Compound	Space group	Case	Theory	Result
AgIn<sub>3</sub>Sb<sub>2</sub>Te<sub>2</sub>	#115	+3% equibiaxial strain in (001), other strain components zero	r2SCAN meta-GGA	energy relative to the unstrained cell 16.39 meV/atom; mean in-plane stress, positive in tension 2.382 GPa
CaIn<sub>2</sub>SnO<sub>6</sub>	#146	ε<sub>biax</sub> = +0.75% in the (10-10) plane	DFT-LDA	energy relative to the unstrained cell 1.003 meV/atom; mean in-plane stress, positive in tension 1.657 GPa
HgTl<sub>2</sub>PbBr<sub>4</sub>	#12	ε<sub>biax</sub> = -1.5% in the (010) plane	r2SCAN meta-GGA	energy relative to the unstrained cell 1.171 meV/atom; mean in-plane stress, positive in tension -0.369 GPa
Ba<sub>3</sub>Sr<sub>3</sub>As<sub>2</sub>PBr<sub>3</sub>	#8	ε<sub>biax</sub> = +3.6% in the (010) plane	SevenNet-0 (machine-learned potential)	energy relative to the unstrained cell 9.799 meV/atom; mean in-plane stress, positive in tension 1.062 GPa
SrThBr6	R-3	-2% biaxial strain in the (0001) plane	PET-OMat-S+D3(BJ) (machine-learned potential)	energy relative to the unstrained cell 2.343 meV/atom; mean in-plane stress, positive in tension -0.551 GPa
Ga<sub>2</sub>BP<sub>3</sub>	#156	ε<sub>biax</sub> = -1.5% in the (0001) plane	r2SCAN meta-GGA	energy relative to the unstrained cell 5.781 meV/atom; mean in-plane stress, positive in tension -3.614 GPa
AlB<sub>2</sub>N<sub>3</sub>	#8	under uniaxial strain of -1% in the [100] direction	r²SCAN+rVV10	energy relative to the unstrained cell 0.811 meV/atom; uniaxial stress, positive in tension -2.597 GPa
indium antimonide (InSb)	-	ε<sub>biax</sub> = +3% in the (111) plane	DFT-LDA	energy relative to the unstrained cell 16.76 meV/atom; mean in-plane stress, positive in tension 2.530 GPa
Sr<sub>3</sub>Sc<sub>2</sub>O<sub>6</sub>	#139	ε<sub>biax</sub> = -2.4% in the (001) plane	SevenNet-l3i5 (machine-learned potential)	energy relative to the unstrained cell 11.60 meV/atom; mean in-plane stress, positive in tension -5.114 GPa
In<sub>5</sub>Al<sub>2</sub>As<sub>4</sub>P<sub>3</sub>	#160	shear strain of +2.25% between the [1-100] and [0001] directions	PET-MAD-S 1.6 (machine-learned potential)	energy relative to the unstrained cell 1.232 meV/atom; shear stress 0.648 GPa
W<sub>4</sub>SeTe<sub>7</sub>	#8	under uniaxial strain of -1.6% in the [001] direction	rVV10	energy relative to the unstrained cell 2.542 meV/atom; uniaxial stress, positive in tension -1.981 GPa
Ga<sub>2</sub>PSb	#160	+2.4% equibiaxial strain in (0001), other strain components zero	GGA-PBEsol	energy relative to the unstrained cell 12.70 meV/atom; mean in-plane stress, positive in tension 3.313 GPa
MgAl<sub>2</sub>GeN<sub>4</sub>	#121	ε<sub>biax</sub> = +3% in the (100) plane	SevenNet-0 (machine-learned potential)	energy relative to the unstrained cell 13.13 meV/atom; mean in-plane stress, positive in tension 6.018 GPa
Ga<sub>2</sub>Se<sub>2</sub>Te	#109	ε<sub>biax</sub> = +3% in the (100) plane	DFT-LDA	energy relative to the unstrained cell 8.558 meV/atom; mean in-plane stress, positive in tension 1.602 GPa
Pb<sub>3</sub>SnS<sub>4</sub>	#166	ε<sub>biax</sub> = +2.4% in the (0001) plane	vdW-DF-cx	energy relative to the unstrained cell 7.042 meV/atom; mean in-plane stress, positive in tension 1.825 GPa
IrAsTe	#31	ε<sub>biax</sub> = +2% in the (100) plane	rSCAN	energy relative to the unstrained cell 13.70 meV/atom; mean in-plane stress, positive in tension 5.054 GPa